Computed values

(112̄0) AlCrTaC surface (space group P6̄m2, hexagonal), d_slab = 4.5 Å by r2SCAN => theoretical band gap 0.00 eV
(110) ZnRh₃W₂ surface (space group P4/mmm, tetragonal), d_slab = 3.9 Å by r2SCAN => theoretical band gap 0.00 eV
YCuSi3 (space group P2/m), (110) surface, 8.4 Å film by HSE06 => theoretical band gap 0.00 eV
NbZrHf₂N₃ (space group R3m, rhombohedral) by BEEF-vdW => theoretical band gap 0.00 eV
AlCaSiN₃ (space group P2₁, monoclinic) by HSE06 => theoretical band gap 4.75 eV; vs experiment: AlCaSiN3 (orthorhombic, Cmc21): band gap 4.91 eV
Cu₄MnZr (space group F4̄3m, cubic) by HSEsol => theoretical band gap 0.00 eV
Y5SnSe4 (space group I4/m) by HSE06 => theoretical band gap 0.00 eV
Ni₂PdZr₂, slab model of the (100) surface, thickness: approx. 10 Å, indexing: ordered cell, substitution: Au for outermost Ni by r2SCAN => theoretical band gap 0.00 eV
(100) BiSr₄Te₂Br surface (space group I4/mmm, tetragonal), d_slab = 16.4 Å by HSE06 => theoretical band gap 1.66 eV
(010) Zr₈N₂O surface (space group C2/m, monoclinic), d_slab = 3.8 Å by HSE06 => theoretical band gap 0.00 eV
Ge₂ZrF₈ (space group C2/m, monoclinic), free-standing 2D crystal, 3-layer slab by LDA => theoretical band gap 4.35 eV
BaZnP, (010) film, about 12 Å thick (on the ordered crystal's own axes), with Hg for the outermost Zn by r2SCAN => theoretical band gap 0.52 eV